Q: What does r2SCAN give for triclinic K2Cu3Ge5O14 in P-1?
A: The energy of formation is -1.60 eV/atom.

Task: estimate the HSE06 result for monoclinic Sc8Ir2CuAu3In2 in Pm.
Answer: energy of formation -0.79 eV/atom